{"formula": "reaction of InH2(CH3) with H2 to form InH3 and CH4 in the gas phase", "xc": "PW6B95-D3(BJ)//ωB97X-D3(BJ)", "reaction enthalpy at 298 K [kJ/mol]": -38.4}